DFT results

Ni(CH3N(CH3)CH2C(CH3)O)(dmap) adsorbed on Al-terminated NiAl(100), dmap: 1-dimethylamino-2-propoxide by rev-vdW-DF2 (remark: close to its periodic image, so may depend on the cell's size) → net Bader charge on the adsorbate -3.48 e, work function change on adsorption (one adsorbate per 1.49 nm²) -1.30 eV, highest harmonic wavenumber of the adsorbate 3069 cm-1